Computed values

| compound | space group | functional | result |
|---|---|---|---|
| Ta2RuSi2 | P4/mbm | DFT (r2SCAN) | C44 131.7 GPa; Poisson's ratio from the Hill-averaged bulk and shear moduli 0.258; aggregate compressional wave velocity VP 5.995 km/s; speed of sound (shear waves, polycrystal) 3.425 km/s; Debye temperature from elastic constants 459.7 K |
| Au3Li4 | Immm | PET-OMat-S (machine-learned potential) | atomic volume 15.3 Å³ per atom |